First-principles data

Task: estimate the r2SCAN result for ordered Zr$_{0.25}$Ti$_{0.75}$Si in Pmc2$_{1}$ (Pmc21 atomic arrangement with 30% mixed pairs).
Answer: E$_{form}$ -0.82 eV/atom